Computed values

| Crystal | System | Theory | Bond length O-Zr (at the defect) [Å] |
|---|---|---|---|
| C-type yttrium(III) oxide | complex of zirconium replacing yttrium and interstitial oxygen, C1-symmetric defect with net charge -2 | PBEsol at r2SCAN's lattice | 2.068 |